Calculated properties

diamond cubic Si (Fd-3m), S on Si's site next to a vacancy of Si, charge -1, spin 1/2, about Cs symmetry, nucleus: Si with 4 Si at 2.37 to 2.43 Å, 2.43 Å from the atom with the most spin, mean of 2 alike; DD-PBE0 on HSE06 geometries (remark: sensitive to the k-mesh; rough, as it's sensitive to the k-mesh; the isotropic part lacks core polarization); ²⁹Si isotropic hf coupling (Axx + Ayy + Azz)/3 -52.7 MHz; ²⁹Si dipolar hyperfine coupling T (A∥ = a_iso + 2T) -5.72 MHz
β-Si3N4, Zr incorporated on the Si sublattice, charge -1, spin 1/2, about Cs symmetry, nucleus: Si with 4 N at 1.65 to 1.75 Å, 3.06 Å from the atom with the most spin, mean of 2 alike; PBEsol on HSE06 geometries (remark: the isotropic part lacks core polarization); ²⁹Si isotropic hf coupling (Axx + Ayy + Azz)/3 -56.0 MHz; ²⁹Si dipolar hyperfine coupling T (A∥ = a_iso + 2T) -2.59 MHz
4H-SiC (P63mc), Si on C's site, 4H polytype, charge +1, spin 1/2, on the quasi-cubic site of C, about C1 symmetry, nucleus: Si with 3 C at 1.85 to 1.87 Å and 1 Si at 2.22 Å, 2.22 Å from the atom with the most spin; HSE06 hybrid DFT (remark: the isotropic part lacks core polarization); ²⁹Si isotropic hf coupling (Axx + Ayy + Azz)/3 -2.54 MHz; ²⁹Si dipolar hyperfine coupling T (A∥ = a_iso + 2T) -18.9 MHz
alpha-quartz SiO2 (P3221, #154), Si interstitial, charge +3, spin 1/2, about C1 symmetry, nucleus: Si with 3 O at 1.58 to 1.78 Å and 1 Si at 2.61 Å, part of the defect and with the most spin; DD-PBE0 on HSE06 geometries (remark: this charge is never the stable one; the isotropic part lacks core polarization); ²⁹Si isotropic hf coupling (Axx + Ayy + Azz)/3 -1943 MHz; ²⁹Si dipolar hyperfine coupling T (A∥ = a_iso + 2T) -57.6 MHz